We ran r²SCAN+rVV10 on LiZnCl3 [Cmc21] and found that its calculated bandgap is 4.94 eV.
We ran r2SCAN on As2 Ga1 Li1 Mn1 [No. 115] and found that its ΔH$_{f}$ is -0.53 eV atom⁻¹.
We ran PBE on Hg2CdSe2Cl2 [P1] (no spin) and found that its volume is 30.3 Å³ per atom.
We ran r²SCAN+U on Al3 Co1 O6 [No. 148] and found that its D$_{calc}$ is 4.60 g cm⁻³ and its formation energy with respect to competing phases is 24 meV/atom.
We ran HSE06 on NaBF4 [I-4] and found that its calculated smallest direct gap is 9.36 eV.
We ran r2SCAN on F6 Ru1 Tl1 [No. 148] and found that its D$_{calc}$ is 5.60 g cm⁻³, its formation energy with respect to competing phases is -64 meV/atom and its cohesive energy is 3.79 eV atom⁻¹.
We ran r2SCAN on tin monoselenide (SnSe) [No. 71] and found that its magnetization M is 0.00 μB/atom.
We ran r2SCAN on TaRuSb [F-43m] and found that its magnetization M is 0.00 μB/atom.